Computed values

Within r²SCAN, Co2TiIn (space group P4/mmm) (remark: metallic, and in good metals electrons carry most of the heat) is found to have a B/G ratio of 1.63, a longitudinal speed of sound of 5.54 km s⁻¹, a transverse wave speed c$_{T}$ of 3.22 km s⁻¹, an average sound velocity of 3.57 km s⁻¹, a Debye temperature T$_{D}$ of 439 K and a minimum phonon thermal conductivity of 1.1 W/(m K).
Within r²SCAN, Rh$_{4}$LaCa (space group No. 216) (remark: metallic, and in good metals electrons carry most of the heat) is found to have a B/G ratio of 2.89, a longitudinal speed of sound of 4.78 km s⁻¹, a transverse wave speed c$_{T}$ of 2.33 km s⁻¹, an average sound velocity of 2.61 km s⁻¹, a Debye temperature T$_{D}$ of 296 K and a minimum phonon thermal conductivity of 0.76 W/(m K).
MgCu$_{2}$SiS$_{4}$ (space group No. 31) was studied in r²SCAN, where its B/G ratio equals 2.56, its longitudinal speed of sound equals 5.96 km s⁻¹, its transverse wave speed c$_{T}$ equals 3.02 km s⁻¹, its average sound velocity equals 3.38 km s⁻¹, its Debye temperature T$_{D}$ equals 380 K and its minimum phonon thermal conductivity equals 0.95 W/(m K).
Within r2SCAN+rVV10, C$_{22}$H$_{32}$NiO$_{4}$P$_{2}$S$_{4}$ (space group No. 2) is found to have a B/G ratio of 1.82, a longitudinal speed of sound of 3.39 km s⁻¹, a transverse wave speed c$_{T}$ of 1.91 km s⁻¹, an average sound velocity of 2.13 km s⁻¹, a Debye temperature T$_{D}$ of 294 K and a minimum phonon thermal conductivity of 0.87 W/(m K).
ZnTl$_{2}$GeTe$_{4}$ (space group No. 121) was studied in r2SCAN+rVV10, where its B/G ratio equals 1.83, its longitudinal speed of sound equals 2.63 km s⁻¹, its transverse wave speed c$_{T}$ equals 1.48 km s⁻¹, its average sound velocity equals 1.65 km s⁻¹, its Debye temperature T$_{D}$ equals 157 K and its minimum phonon thermal conductivity equals 0.32 W/(m K).
Ba2Pt6AlAs (space group R-3m) was studied in r²SCAN (remark: metallic, and in good metals electrons carry most of the heat), where its B/G ratio equals 3.82, its longitudinal speed of sound equals 3.60 km s⁻¹, its transverse wave speed c$_{T}$ equals 1.59 km s⁻¹, its average sound velocity equals 1.79 km s⁻¹, its Debye temperature T$_{D}$ equals 191 K and its minimum phonon thermal conductivity equals 0.48 W/(m K).
WYSrBaO$_{6}$ (space group No. 2) was studied in r2SCAN+U, where its B/G ratio equals 2.22, its longitudinal speed of sound equals 5.84 km s⁻¹, its transverse wave speed c$_{T}$ equals 3.10 km s⁻¹, its average sound velocity equals 3.46 km s⁻¹, its Debye temperature T$_{D}$ equals 423 K and its minimum phonon thermal conductivity equals 1.1 W/(m K).
Within r2SCAN+rVV10, Sc$_{3}$SbTe$_{3}$ (space group No. 214) is found to have a B/G ratio of 1.55, a longitudinal speed of sound of 4.14 km s⁻¹, a transverse wave speed c$_{T}$ of 2.44 km s⁻¹, an average sound velocity of 2.70 km s⁻¹, a Debye temperature T$_{D}$ of 264 K and a minimum phonon thermal conductivity of 0.54 W/(m K).